DFT results

| formula | symmetry | functional | constant-volume specific heat (Cv, 298 K) [J/g·K] |
|---|---|---|---|
| CrPSe3S | C2/m | r2SCAN+rVV10 | 0.380 |